Calculated properties

crystal; symmetry; system; functional; remark; lowest optical phonon at the zone centre (negative if imaginary) [cm⁻¹]
In3Al2AsSb4; R3m; +1% biaxial strain in the (10-10) plane; SevenNet-0 (machine-learned potential); -; 25.52
Ni2C; I4/mcm; -; HSE06; doubtful; 39.03